DFT results

| formula | observed | theory | shear modulus [GPa] | Young's modulus [GPa] |
|---|---|---|---|---|
| C49 ZrSi2 | Young's modulus = 268 GPa (293 K) | DFT (r2SCAN) | 101 | 240 |